Computed values

Calculations on the reaction GeH2(g) → GeH2* (addition to dangling bonds; the Ge atom bridges the two sites) at neighbouring atoms of two dimers in one row (bare Si and bare Si) on clean silicon (001) surface with a 2×1 reconstruction (surface supercell of 2.36 nm²) with HSE06-D3(BJ)//r²SCAN+rVV10 (remark: not checked against measurements; one of the step's bonds has already formed) yield an adsorption energy prior to reaction, negative for binding of -3.04 eV.